First-principles data

Bi2Ge3O9 (space group #176), substitutional Cd impurity at the Bi site (Cd_{Bi}), 1 in 4; HSE06; calculated widest gap near the Fermi level: 3.350 eV; calculated gap between filled and empty levels: 0.441 eV; net spin moment of the cell: 1 μB; largest spin moment on one atom: 0.162 μB
Ta2CSb2 (space group #166); r2SCAN+D3(BJ); volume: 19.4 Å³ per atom
RhSbSe4 (space group C2/m), sheet, 3 layers; rVV10; ionization potential: 5.51 eV
δ′-dititanium nitride(101) surface (space group #141), 11.2 Å film; r2SCAN; mean distance to the nearest neighbour: 2.012 Å; distance between the film's outermost nuclei: 9.895 Å; shortest distance between two atoms: 1.898 Å
Hf3Rh2CuGaAl2 (space group #8), neutral Hf vacancy (V_{Hf}) (site 2 of 2), 27-atom cell, from the pure elements; HSE06 (remark: doubtful: it includes the strain energy of another functional's geometry); defect formation energy: 3.79 eV
SrAgCu(100) surface (space group #119), 6.4 Å film; r2SCAN; density of states within about 0.2 eV of the Fermi level: 0.451 states/eV per atom
HfZrTa2Se8 (space group #12); BEEF-vdW; density of states within about 0.4 eV of the Fermi level: 0.389 states/eV per atom
Ca2HfO4 (space group Pbam), (100) surface, 8.5 Å film; HISS; electron affinity: 3.11 eV
TiNb2Al2 (space group #127), neutral H at an interstitial site (H_{i}), 30-atom cell, from the pure elements; AM05 (remark: doubtful: it includes the strain energy of another functional's geometry); defect formation energy: -1.03 eV
CaGa2Sn(100) surface (space group #62), 10.7 Å film; AM05 (remark: doubtful: it includes the strain energy of another functional's geometry); surface energy: 0.65 J/m²
YPdNiIn, film, in (110) orientation,, about 9 Å thick; HISS+SOC; density of states within about 0.2 eV of the Fermi level: 0.438 states/eV per atom
delafossite copper indium oxide (space group #166), substitutional Ru impurity at the Cu site (Ru_{Cu}), 1 in 7; SOGGA; net spin moment of the cell: 3.075 μB; largest spin moment on one atom: 1.999 μB
YZr2Zn9 (space group #12), substitutional Hf impurity at the Zr site (Hf_{Zr}), 1 in 6; PBEsol; substitution energy: 0.25 eV
α-lead(IV) oxide(010) surface, 14.8 Å film; r2SCAN+rVV10; electron affinity: 7.23 eV
Rb2RuI6 (space group #225); PBEsol; net moment: 0.22 μB per atom
wurtzite ZnS (space group P63mc), Mo substituting for Zn, 1 in 18; HSE06; substitution energy: 3.56 eV
Mg3Rh2Cu (space group P4/mmm), (110) surface, 8.9 Å film; PET-OMAD-S (machine-learned potential); surface energy: 1.45 J/m²
Co3NiCu2 (space group P-6m2), (11-20) surface, 3.7 Å film; HISS (remark: doubtful: it includes the strain energy of another functional's geometry); surface energy: 1.29 J/m²
Zr3Ti3Sn2 (space group #6); BEEF-vdW; density of states within about 0.4 eV of the Fermi level: 1.089 states/eV per atom; energy of mixing from Ti3Sn and Zr3Sn in the Pmmn structure: 30.29 meV/atom
Mg2In7 (space group #162); PBEsol (remark: doubtful); density of states within about 0.2 eV of the Fermi level: 0.339 states/eV per atom
SrPd2InSn (space group #129); HSE06; density of states within about 0.2 eV of the Fermi level: 0.469 states/eV per atom
Cu2HgSnSSe3 (space group Cm), Cl substituting for Se (site 1 of 2), 1 in 12; PET-MAD-S 1.6 (machine-learned potential); substitution energy: -0.06 eV
LaIrCoSi2 (space group #119), neutral Si on the Co site (Si_{Co}), 25-atom cell, from the pure elements; r2SCAN+rVV10; defect formation energy: 1.23 eV
Mg6SSe5(010) surface (space group #12), 5.7 Å film; optB86b-vdW; ionization potential: 4.72 eV